Computed values

With DFT-PBEsol, we obtain for AgCuAsO₃ in Pc, monoclinic (remark: without LO-TO splitting) a highest phonon wavenumber at q = 0 (without LO–TO splitting) of 675 cm-1.
Calculations on Ga₄BPAs₄ in Imm2, orthorhombic with GFN1-xTB (tight binding) (remark: without LO-TO splitting) yield a highest phonon wavenumber at q = 0 (without LO–TO splitting) of 532 cm-1.
With vdW-DF2, we obtain for Rh₂MnS₄ in Fd3̄m, cubic (remark: without LO-TO splitting) a highest phonon wavenumber at q = 0 (without LO–TO splitting) of 320 cm-1.
Calculations on CdSn2Se3 in I4/mmm with MACE-MPA-0 (machine-learned potential) (remark: without LO-TO splitting) yield a highest phonon wavenumber at q = 0 (without LO–TO splitting) of 140 cm-1.
Calculations on C₂H₆Zn in P2₁/c, monoclinic (at 8 GPa) with DFT (LDA) (remark: without LO-TO splitting) yield a highest phonon wavenumber at q = 0 (without LO–TO splitting) of 3075 cm-1.
With r²SCAN+D3(BJ), we obtain for C6H3I3 in P212121 (at 4.5 GPa) (remark: without LO-TO splitting) a highest phonon wavenumber at q = 0 (without LO–TO splitting) of 3204 cm-1.
With PET-MAD-S 1.6 (machine-learned potential), we obtain for SnAg₂Te₃ in Cmc2₁, orthorhombic (remark: without LO-TO splitting) a highest phonon wavenumber at q = 0 (without LO–TO splitting) of 187 cm-1.
Calculations on CoPt₄CrP in P4/mmm, tetragonal with PET-OMat-S (machine-learned potential) (remark: without LO-TO splitting) yield a highest phonon wavenumber at q = 0 (without LO–TO splitting) of 339 cm-1.
Calculations on Ta₇YO₁₉ in P6̄c2, hexagonal with DFT-r2SCAN (remark: without LO-TO splitting) yield a highest phonon wavenumber at q = 0 (without LO–TO splitting) of 992 cm-1.
With DFT-PBEsol, we obtain for ReAg₂Cl₆ in Fm3̄m, cubic (remark: without LO-TO splitting) a highest phonon wavenumber at q = 0 (without LO–TO splitting) of 380 cm-1.
With PET-OMAD-S (machine-learned potential), we obtain for GaIn₆P₆Sb in R3m, rhombohedral (remark: without LO-TO splitting) a highest phonon wavenumber at q = 0 (without LO–TO splitting) of 331 cm-1.
With SevenNet-0+D3(BJ) (machine-learned potential), we obtain for Pb₂BiScBa₂O₉ in Cmmm, orthorhombic (remark: without LO-TO splitting) a highest phonon wavenumber at q = 0 (without LO–TO splitting) of 677 cm-1.